Calculated properties

Calculations on A15 CoV3(111) (spin-paired calculation) with DFT-r2SCAN yield a work function Φ of 3.9 eV.